DFT results

With r²SCAN, we obtain for orthorhombic LaOTe (Cmce, No. 64) (ε_biax = +1% in the (001) plane) an electronic density of states near the Fermi level (within about 0.4 eV) of 0.181 states/eV per atom, a strain energy per atom of 1.754 meV per atom and a half-trace of the in-plane stress tensor (compression negative) of 1.236 GPa. With TM, we obtain for rhombohedral As4Ga7N3 (R3m, No. 160) (at p = 16 GPa) an electronic density of states near the Fermi level (within about 0.4 eV) of 0.091 states/eV per atom. Calculations on Hf7W6O30 (P3) with r2SCAN+rVV10 yield an electronic density of states near the Fermi level (within about 0.4 eV) of 0.187 states/eV per atom. With PBEsol, we obtain for monoclinic As4HfPd4Zr2 (Pm, No. 6) (uniaxially strained by +2.25% along [001], zero transverse strain) (remark: doubtful: the average over energy may be far from the value at the Fermi level itself, and can even change the other way) an electronic density of states near the Fermi level (within about 0.4 eV) of 0.260 states/eV per atom. With PBEsol, we obtain for tetragonal ordered Hf0.5Ti0.5NiCuIn (P-4m2, No. 115) (P-4m2-ordered, unlike-pair fraction 100%) an electronic density of states near the Fermi level (within about 0.4 eV) of 0.498 states/eV per atom. With r2SCAN+rVV10, we obtain for Si7C6Ge (R3m) (at 2 GPa) (remark: doubtful: the average over energy may be far from the value at the Fermi level itself, and can even change the other way) an electronic density of states near the Fermi level (within about 0.4 eV) of 0.110 states/eV per atom. Calculations on rhombohedral La4Sn3 (R-3, No. 148) (at the lattice parameters of La4Zn3) with r²SCAN yield an electronic density of states near the Fermi level (within about 0.4 eV) of 0.644 states/eV per atom, an isotropic shear modulus μ (Hill approximation) of 27.09 GPa, an isotropic Young's modulus in the Voigt–Reuss–Hill (VRH) scheme of 73.49 GPa, a single-crystal elastic constant C11 of 141.3 GPa, a single-crystal elastic constant C12 of 64.26 GPa and a single-crystal elastic constant C13 of 61.90 GPa. With r²SCAN, we obtain for Ti3AlC2 (P63/mmc) (-2% biaxial strain in the (11-20) plane) an electronic density of states near the Fermi level (within about 0.4 eV) of 0.288 states/eV per atom, a strain energy per atom of 12.78 meV per atom and a half-trace of the in-plane stress tensor (compression negative) of -8.340 GPa. With r²SCAN, we obtain for tetragonal GaS4V2 (I4_1/amd, No. 141) (+1% [110] uniaxial strain) an electronic density of states near the Fermi level (within about 0.4 eV) of 0.436 states/eV per atom, a largest local magnetic moment (spin contribution) of 2.063 μ_B, a strain energy per atom of 0.602 meV per atom and a uniaxial stress σ (positive in tension) of 0.960 GPa. Calculations on orthorhombic CoCuSnTe4 (Imma, No. 74) with BEEF-vdW yield an electronic density of states near the Fermi level (within about 0.4 eV) of 0.532 states/eV per atom. Calculations on orthorhombic FeLuSi (Pnma, No. 62) with WC yield an electronic density of states near the Fermi level (within about 0.4 eV) of 1.022 states/eV per atom. With r²SCAN, we obtain for cubic Al4CoNiO8 (F-43m, No. 216) (remark: not the ground state) an electronic density of states near the Fermi level (within about 0.4 eV) of 0.267 states/eV per atom, a spin polarization P close to the Fermi level of -100 % and a largest local magnetic moment (spin contribution) of 2.529 μ_B. Calculations on orthorhombic NiSc2Si4 (Ibam, No. 72) with BLYP yield an electronic density of states near the Fermi level (within about 0.4 eV) of 0.452 states/eV per atom. Calculations on tetragonal Bi3Ca7O2 (I4/mmm, No. 139) (ε_biax = +1.6% in the (001) plane) with HSE06 yield an electronic density of states near the Fermi level (within about 0.4 eV) of 0.342 states/eV per atom, a strain energy per atom of 2.980 meV per atom and a half-trace of the in-plane stress tensor (compression negative) of 1.042 GPa. With r2SCAN+D3(BJ), we obtain for trigonal SSe3Sn3Te2 (P3m1, No. 156) (P3m1-ordered, unlike-pair fraction 12%) an electronic density of states near the Fermi level (within about 0.4 eV) of 0.219 states/eV per atom and an energy per atom referenced to the P3m1-ordered phase with 25% unlike pairs of -0.254 meV per atom. Calculations on monoclinic Ag2Co8Ni (C2/m, No. 12) (at the lattice parameters of Rh2Co8Ni) with PBEsol yield an electronic density of states near the Fermi level (within about 0.4 eV) of 0.964 states/eV per atom, a spin polarization P close to the Fermi level of -63.87 % and a largest local magnetic moment (spin contribution) of 1.673 μ_B.